With r2SCAN+U, we obtain for B7 I1 O13 V3 (F-43c, No. 219) an E_form of -2.5 eV/atom.
Calculations on Ta3VB8 (P6/mmm) with r2SCAN yield an E_form of -0.7 eV/atom.